First-principles data

dissociation of adsorbed SiF2 into SiF* and F* on Si-terminated NbSi2(10-12) by harmonic transition-state theory on rev-vdW-DF2 (remark: this method missed its lab check on barriers) → log10 of the forward rate constant in s⁻¹ (200 °C) 7.5, log10 of the forward rate constant in s⁻¹ (300 °C) 8.3, log10 of the forward rate constant in s⁻¹ (400 °C) 8.9, log10 of the backward rate constant in s⁻¹ (300 °C, per site at unit coverages) 6.6, log10 of the reaction probability per collision from the gas (300 °C) 0.0
reaction Ni(CH2CHCH2)(Cp)* + H* → Ni(Cp)* + CH3CHCH2* on Ni-terminated δ-Ni2Si(100) (axes b < a < c) by harmonic transition-state theory on rev-vdW-DF2 (remark: this method missed its lab check on barriers; only an estimate, as no saddle converged) → log10 of the forward rate constant in s⁻¹ (200 °C, per site at unit coverages) 5.0, log10 of the forward rate constant in s⁻¹ (300 °C, per site at unit coverages) 6.5, log10 of the forward rate constant in s⁻¹ (400 °C, per site at unit coverages) 7.5, log10 of the backward rate constant in s⁻¹ (300 °C, per site at unit coverages) 1.0
elementary step AlH2(N(CH3)3)* → AlH(N(CH3)3)* + H* over the Al/Rh-terminated RhAl(110) slab by harmonic transition-state theory on RPBE//rev-vdW-DF2 → log10 of the forward rate constant in s⁻¹ (200 °C) 12.7, log10 of the forward rate constant in s⁻¹ (300 °C) 12.8, log10 of the forward rate constant in s⁻¹ (400 °C) 12.9, log10 of the backward rate constant in s⁻¹ (300 °C, per site at unit coverages) 11.7
surface step CH2* + O* → CH* + OH* on the (10-11) face of ruthenium by harmonic transition-state theory on RPBE//rev-vdW-DF2 → log10 of the forward rate constant in s⁻¹ (200 °C, per site at unit coverages) 2.4, log10 of the forward rate constant in s⁻¹ (300 °C, per site at unit coverages) 4.3, log10 of the forward rate constant in s⁻¹ (400 °C, per site at unit coverages) 5.6, log10 of the backward rate constant in s⁻¹ (300 °C, per site at unit coverages) 2.3
surface reaction cyclo[CH2CH2CH2CH2CHCH](ads) → cyclo[CH2CH2CH2CHCHCH](ads) + H(ads) on tetragonal WSi2(112) (Si termination) by harmonic transition-state theory on rev-vdW-DF2 (remark: this method missed its lab check on barriers) → log10 of the forward rate constant in s⁻¹ (200 °C) 8.2, log10 of the forward rate constant in s⁻¹ (300 °C) 9.1, log10 of the forward rate constant in s⁻¹ (400 °C) 9.8, log10 of the backward rate constant in s⁻¹ (300 °C, per site at unit coverages) 6.0, log10 of the reaction probability per collision from the gas (300 °C) 0.0
C2H4(ads) → CH2CH(ads) + H(ads) on the Mo(321) surface by harmonic transition-state theory on optB88-vdW//rev-vdW-DF2 (remark: the same calculation in rev-vdW-DF2 missed its lab check on barriers) → log10 of the forward rate constant in s⁻¹ (200 °C) 8.1, log10 of the forward rate constant in s⁻¹ (300 °C) 9.1, log10 of the forward rate constant in s⁻¹ (400 °C) 9.8, log10 of the backward rate constant in s⁻¹ (300 °C, per site at unit coverages) 3.7, log10 of the reaction probability per collision from the gas (300 °C) 0.0
splitting of SiH2N(CH3)2* into N(CH3)2* + SiH2* on the mixed cobalt/silicon-terminated CoSi(100) surface by harmonic transition-state theory on r2SCAN+rVV10//rev-vdW-DF2 (remark: the same calculation in rev-vdW-DF2 missed its lab check on barriers; the slab's lower magnetic state isn't used; further bonds break past the saddle) → log10 of the forward rate constant in s⁻¹ (200 °C) -0.4, log10 of the forward rate constant in s⁻¹ (300 °C) 2.2, log10 of the forward rate constant in s⁻¹ (400 °C) 4.1, log10 of the backward rate constant in s⁻¹ (300 °C, per site at unit coverages) 4.1
Al(CH3)Cl2(ads) → Al(CH3)Cl(ads) + Cl(ads) on the Rh(111) surface by harmonic transition-state theory on optB88-vdW//rev-vdW-DF2 (remark: the same calculation in rev-vdW-DF2 missed its lab check on barriers) → log10 of the forward rate constant in s⁻¹ (200 °C) 11.5, log10 of the forward rate constant in s⁻¹ (300 °C) 11.7, log10 of the forward rate constant in s⁻¹ (400 °C) 11.8, log10 of the backward rate constant in s⁻¹ (300 °C, per site at unit coverages) 10.4, log10 of the reaction probability per collision from the gas (300 °C) 0.0
the reaction Ni(Me-amd)* + H* → Ni* + HMe-amd* on Al/Ni-terminated NiAl(110), HMe-amd: N,N'-dimethylacetamidine, Me-amd: N,N'-dimethylacetamidinate by harmonic transition-state theory on RPBE//rev-vdW-DF2 (remark: the saddle is only one stage's, and another may be higher; DFT didn't follow the whole path) → log10 of the forward rate constant in s⁻¹ (200 °C, per site at unit coverages) -1.7, log10 of the forward rate constant in s⁻¹ (300 °C, per site at unit coverages) 0.7, log10 of the forward rate constant in s⁻¹ (400 °C, per site at unit coverages) 2.3, log10 of the backward rate constant in s⁻¹ (300 °C, per site at unit coverages) 13.1
reaction Al(acac)Cl* → Al(acac)* + Cl* on Al-terminated θ-CuAl2(001), acac: acetylacetonate by harmonic transition-state theory on r2SCAN+rVV10//rev-vdW-DF2 (remark: the same calculation in rev-vdW-DF2 missed its lab check on barriers; the surface itself rearranges) → log10 of the forward rate constant in s⁻¹ (200 °C) 3.0, log10 of the forward rate constant in s⁻¹ (300 °C) 4.7, log10 of the forward rate constant in s⁻¹ (400 °C) 6.0, log10 of the backward rate constant in s⁻¹ (300 °C, per site at unit coverages) 12.2
Si2H6* ⟶ SiH3SiH2* + H* at the Si-terminated (011) facet of IrSi (lattice constants b < a < c) by harmonic transition-state theory on rev-vdW-DF2 (remark: this method missed its lab check on barriers; it probably has a faster way to split) → log10 of the forward rate constant in s⁻¹ (200 °C) 9.1, log10 of the forward rate constant in s⁻¹ (300 °C) 9.6, log10 of the forward rate constant in s⁻¹ (400 °C) 9.9, log10 of the reaction probability per collision from the gas (300 °C) -2.1
conversion of Ti(CH3C(CH2)CH3)F3* to TiF3* plus CH3C(CH2)CH3* on the Al3Ti(110) slab terminated by aluminum by harmonic transition-state theory on optB88-vdW//rev-vdW-DF2 (remark: the same calculation in rev-vdW-DF2 missed its lab check on barriers; no saddle was found on the path) → log10 of the forward rate constant in s⁻¹ (200 °C) 8.9, log10 of the forward rate constant in s⁻¹ (300 °C) 10.3, log10 of the forward rate constant in s⁻¹ (400 °C) 11.3, log10 of the backward rate constant in s⁻¹ (300 °C, per site at unit coverages) 12.0